Crystal; Symmetry; System; Method; Remark; Result
Rb2HgSiSe4; I-42m, tetragonal; -; TASK; -; hole mass (harmonic mean over directions) 1.626 m_e
Mn2F3I; Cm; -; r2SCAN+rVV10; not the ground state; net magnetic moment 1.67 μB/atom
BAl2N3; Imm2, orthorhombic; -; DFT (r2SCAN); -; highest zone-centre vibration of the computed cell 879.8 cm⁻¹
ordered YTe0.5S0.5; R3m, rhombohedral; -; DFT (r2SCAN); -; "lattice constant a 4.029 Å; lattice constant c 21.34 Å; density 5.603 g/cm³; mean distance to the nearest neighbour 2.835 Å"
RbO3Br; R3m, rhombohedral; -; LAK; -; volume 17.7 Å³/atom
TaNbSi2C4; P3m1, trigonal; ε_biax = -3% in the (10-10) plane; DFT-PBEsol; without LO-TO splitting; highest zone-center phonon frequency 782 cm-1
InGa2AlAs4; R3m; on the lattice of InGa2AlP4; HISS; -; calculated smallest direct gap 2.034 eV
NaTlSe2S; Cm, monoclinic; -; PET-OMAD-S (machine-learned potential); doubtful: it relaxed to a cell whose proportions differ from the given one's by over 8%; volume 26.4 Å³/atom
SbAl3BAs5; R3m, rhombohedral; -; DFT (r2SCAN); -; formation energy -0.13 eV/atom
Mg2SnSiO6; R3, rhombohedral; -; HSE06+BSE; -; refractive index at 589 nm with excitons 1.902
MnWPt10; C2/m, monoclinic; -; DFT-PBEsol; not the ground state; volume 14.9 Å³/atom
TiIr; Cmmm, orthorhombic; ε_biax = +1.5% in the (001) plane; DFT (r2SCAN); -; "density of states within about 0.2 eV of the Fermi level 0.653 states/eV per atom; mean Fermi velocity 3.606 10⁵ m/s; energy relative to the unstrained cell 9.988 meV/atom; mean in-plane stress, positive in tension 6.933 GPa"